Ti3HfCN3 (P4mm, #99) / MS1 / ΔEf: -1.56 eV/atom